Simulation summary

Crystal	System	Theory	Remark	Net Ni growth per cycle (300 °C) [atoms/nm²]	Net Si growth per cycle (300 °C) [atoms/nm²]
thermal ALD of NiSi on Ni/Si-terminated NiSi(111) from Ni(Me-amd)2, then SiH4, then H2	doses: 10 Pa for 2 s then 100 Pa for 10 s then 100 Pa for 10 s, with 5 s purges, Me-amd: N,N'-dimethylacetamidinate	a mean-field microkinetic model on r2SCAN+rVV10//rev-vdW-DF2 (worse than guessing on published processes)	this model missed its lab check; growth from the precursor alone may be false; the precursor already loosens a ligand as it lands; the model has no sink for the precursor's carbon, so any that stays limits growth; unlimited, CVD-like growth from an endless supply of gas, off the film's composition, with solid C favoured	1.1	2.1